Computed values

We ran HSE06 ΔSCF on r²SCAN geometries on Ag on In's site in zinc-blende InP (F-43m) (charge -2, atom: P with 1 Ag at 2.47 Å and 3 In at 2.52 Å, 2.5 Å from the defect) (remark: such values missed their lab check, which had only other elements; one k-point can split like atoms by about 0.3 eV) and found that its P 2p BE shift vs. pristine crystal is -0.89 eV.
When the S_P-V_Ga complex in gallium monophosphide (GaP) (charge -2, atom: P with 3 Ga at 2.31 to 2.32 Å, 2.1 Å from the defect) is calculated with r²SCAN ΔSCF (remark: such values missed their lab check, which had only other elements; one k-point can split like atoms by about 0.3 eV), the P 2p BE shift vs. pristine crystal is -1.41 eV, the initial-state component of the phosphorus 2p XPS chemical shift, referenced to the defect-free host is -1.42 eV and the final-state contribution to the P 2p core-level shift relative to the perfect crystal is 0.01 eV.